r2SCAN+SOC run on V3C2 (#167) finished: formation energy per atom = -0.61 eV per atom
r2SCAN meta-GGA run on Au2Mg2Sr2SiGe3 (#5) finished: formation energy per atom = -0.57 eV per atom